Within HSE06, Sc2CBr2 (space group R-3m) (level: amset-hse06, length: 12, thickness: 3, oxide: 0.7, gates: 2, supply: 0.6, off: -8) is found to have a polar optical phonon scattering rate (lower of the electron and hole values) of 40.2 per ps.